Calculated properties

crystal, symmetry, method, result
Sr2AgO4, I4/mmm, PBEsol, elastic constant C33 244.7 GPa; elastic constant C44 51.11 GPa; Poisson's ratio (Voigt–Reuss–Hill average) 0.283; polycrystalline longitudinal sound velocity 5.781 km/s; polycrystalline transverse sound velocity 3.180 km/s; ΘD (elastic) 435.6 K
CrCoPt2, P4/mmm, r2SCAN+SOC, magnetization M 1.3 μB per atom